Computed values

[transition-state theory on ωB97M-V//r²SCAN+rVV10] hydroxylated monoclinic HfO2(-111), with 2.3 terminal OH, 2.3 bridging OH and 2.3 H2O per nm², etch step *Hf + *OH + HF(g) → *Hf-F + H2O(g) (HF turning OH into H2O), 1.31 nm² cell (remark: not checked against measurements; the products lie above the transition state): log10 k (k in s⁻¹) at 25 °C, starting from the adsorbed state = 11.0, log10 k (k in s⁻¹) at 250 °C, starting from the adsorbed state = 11.6, log10 k (k in s⁻¹) at 600 °C, starting from the adsorbed state = 11.9
[r²SCAN with spin–orbit coupling] Hg3NbF6 (space group P-31m, no. 162), at the r2SCAN equilibrium geometry (remark: without dispersion, so weakly bound layers or chains may lie too far apart): ρ₀λ product along a (constant mean free path approximation) = 16.5 ×10⁻¹⁶ Ω m², ρλ along the c axis at constant λ = 91000 ×10⁻¹⁶ Ω m², ρ×λ figure of merit (constant mean free path, from the isotropic average of the conductivity tensor) = 24.7 ×10⁻¹⁶ Ω m²
[transition-state theory on optB88-vdW//r²SCAN+rVV10] bare ruthenium(0001), methoxo(methyl)bis(methylcyclopentadienyl)hafnium adsorbed on a full inhibitor layer of trimethoxy(propyl)silane (bound by Si(nPr)(OMe)3 → SiC6H15O3* + ½ H2; 1.9 per nm²), supercell area of 1.57 nm² (remark: not checked against measurements; with estimated vibrations): Arrhenius activation energy of molecular desorption at 250 °C = 0.89 eV, log10 of the rate constant for non-dissociative desorption in s⁻¹ at 150 °C = 8.2, log10 of the rate constant for non-dissociative desorption in s⁻¹ at 250 °C = 10.2, log10 of the rate constant for non-dissociative desorption in s⁻¹ at 350 °C = 11.6
[r2SCAN meta-GGA] In-Ga-Zn oxide (amorphous, 3:1:2 metal atomic ratio), O atom (bonded to 1 In and 3 Zn; to 2 In and 2 Zn without the defect; 2.93 Å from the defect) at interstitial H (charge -1; as H on metal; nearest metals Zn at 1.7 Å, Zn at 1.7 Å, In at 3.0 Å, In at 3.2 Å and Ga at 3.3 Å) (remark: such values missed their lab check; a learned potential made the glass; the structure isn't a minimum in HSE06; usually not the lowest form at this charge; includes a lasting rearrangement of the glass): ¹⁷O quadrupolar coupling constant C_Q = 3.16 MHz, electric field gradient asymmetry parameter = 0.76
[PBEsol with a finer k-mesh on r²SCAN+rVV10 geometries] RuAl(110)/w-GaN(0001)/RuAl(110) heterostructure under short-circuit boundary conditions, thickness = 8 cation planes, misfit strain applied to the CsCl-type RuAl electrodes, abrupt interfaces and a single domain assumed (remark: the same calculation in r2SCAN+rVV10 missed its lab check; the electrode is strained by up to 7.6%; includes any change in the interface's bonding): ferroelectric modulation of the electron barrier height (polarisation away from minus towards the electrode) = -0.35 eV
[r2SCAN meta-GGA] amorphous InGaZnO4 with a low mass density of 5.24 g cm⁻³, O atom (bonded to 1 In and 2 Zn; 3.53 Å from the defect) at interstitial H (charge +1; as a hydroxyl; nearest metals Zn at 2.7 Å, Zn at 2.7 Å, Zn at 2.7 Å, Zn at 3.5 Å and In at 3.8 Å) (remark: such values missed their lab check; a learned potential made the glass): ¹⁷O quadrupolar coupling constant C_Q = 5.00 MHz, electric field gradient asymmetry parameter = 0.46
[r²SCAN+rVV10] low-k organosilicate glass (SiCOH) with a 1:3 CH3:Si ratio (Si30C10O55H30 supercell), reaction Si-CH3 + H2 → Si-H + CH4 of one molecule with one Si-CH3 bond, unreacted molecule beside one 1.84 Å bond chosen for a low-energy saddle point, where the attacked Si has 3 O and 1 C neighbours and the leaving C has 3 H and 1 Si, its other bonds lying at 109°, 110° and 115° to this one (remark: the glass is a bond-switching model): Si···C separation of the attacked centre and the leaving atom = 1.84 angstrom, Si(attacked)–H(attacking, from the molecule) distance = 5.30 angstrom, H–H separation between the attacking and transferring atoms of the molecule = 0.74 angstrom, distance between the leaving C and the transferred H = 3.58 angstrom
[PBE0-D3(BJ)/SMD//B3LYP-D4 with no outer waters] displacement of one H2O from aqueous [Bi(H2O)8]³⁺ by F⁻ to form [BiF(H2O)7]²⁺ (remark: the same calculation in ωB97M-V/SMD missed its lab check; the method's mean absolute error on like measurements is 8.8 log units): log10 of the stability constant at 25 °C = 20.9
[r²SCAN+rVV10] wurtzite Al0.75Sc0.25N with Ge on 12.5% of the cation sites and compensating vacancies on 4.17% of the cation sites, stress-free, one quasi-random Al28Sc12Ge6N48 cell, lowest unconstrained path found for polarization reversal in 48 formula units (remark: not checked against measurements): polarisation switching barrier = 61.8 meV per formula unit
[r²SCAN on r²SCAN+rVV10 geometries] amorphous SiOCN network in which 11% of the atoms are hydrogen (simulation cell Si40O40N18C10H14), one CO molecule, at one cell's bottleneck, in a ring of 8 Si, 1 C, 2 N and 5 O atoms, centred 2.18 Å from the nearest atom of the undisturbed glass, closest contact C to H 2.36 Å (remark: not checked against measurements; the glass is a bond-switching model; for the intact gas, which may also react with the glass): overall permeation barrier along the optimal minimum-energy path (MEP) through the glass, referenced to the isolated gas species = 0.46 eV, diffusion activation energy E_D (maximum along the most favourable pathway through the glass, measured from the most stable site) = 0.53 eV
[CCSD(T)//ωB97X-D3(BJ)] TaHF⁻ formation by electron attachment to gas-phase TaH2F with loss of a neutral hydrogen atom (remark: not checked against measurements): minimum energy thermochemically required for the reaction at 0 K = 2.09 eV
[RPBE//r²SCAN+rVV10] hydroxylated α-cristobalite SiO2(101) with 4.9 single silanols per nm², reaction O-H* + Mn(EtCp)2 → O-Mn(EtCp)* + EtCpH (first ligand exchange), surface supercell of 1.63 nm² (remark: r2SCAN+rVV10 missed its lab check on barriers; a higher saddle may lie on the way; a spin crossing wasn't calculated; the gas's spin state is unsure): E_TS relative to separated reactants = 0.92 eV
[r2SCAN meta-GGA] interstitial H near the Al2O3/GaN(0001) interface, 3.5 Å into the GaN from interface 2, the N face, (000-1), of GaN against Al2O3, bonded to 1 N at charge +1, bonded to 3 Ga at charge -1, Fermi level at the VBM of GaN, against H2 molecules (remark: one site in one model; the H stays a proton, with its electrons on the stack's own atoms; not checked against measurements): formation energy of the 0 charge state = 2.77 eV
[r2SCAN meta-GGA] In-Ga-Zn oxide (amorphous, 1:3:6 metal atomic ratio), O atom (bonded to 1 In, 1 Ga and 1 Zn; 2.76 Å from the defect) at an O vacancy holding one H (charge +1; as H on metal; the missing O was bonded to 1 In, 1 Ga and 2 Zn; nearest metals Ga at 1.9 Å, Zn at 2.0 Å, Zn at 2.4 Å, In at 2.8 Å and Zn at 3.6 Å) (remark: not checked against measurements; a learned potential made the glass; without the cell's charged background, about 0.2 eV higher per unit of positive charge; with the core hole its sign may differ): initial-state chemical shift of the O 1s binding energy from its mean in the defect-free film = 0.11 eV, initial-state O 1s core-level binding energy shift relative to the same atom in the defect-free structure = 0.12 eV
[r²SCAN-D4//rev-vdW-DF2] solid C4H9F3Si (SMILES C[Si](C)(C)C(F)(F)F), crystalline molecular solid, P21/m symmetry, primitive-cell Z = 2 (remark: the same calculation in rev-vdW-DF2 missed its lab check on differences between like compounds): sublimation energy at 0 K without ZPE = 50.9 kJ/mol, Δ_subH at 298 K = 45.8 kJ/mol, D4 London dispersion contribution to the sublimation energy (no vibrations) = 27.5 kJ/mol
[HSE06 hybrid DFT] beta-silicon nitride (space group P63/m, no. 176), H_i center, spin state with total moment 1 μB for defect charge 0 and 0 μB for defect charge -1, metastable form of the defect at charge 0 (remark: one charge is never the lowest (negative U); such values missed their lab check): E(q = 0, R_eq of q = -1) − E(q = 0, R_eq of q = 0) = 1.42 eV, Huang–Rhys factor S for relaxation in charge state 0 from the geometry of charge state -1 = 21, effective phonon frequency ħΩ for charge state 0 in the 0/-1 configuration coordinate diagram = 63 meV, E(q = -1, R_eq of q = 0) − E(q = -1, R_eq of q = -1) = 1.79 eV, Huang–Rhys factor S for relaxation in charge state -1 from the geometry of charge state 0 = 21, effective phonon frequency ħΩ for charge state -1 in the 0/-1 configuration coordinate diagram = 81 meV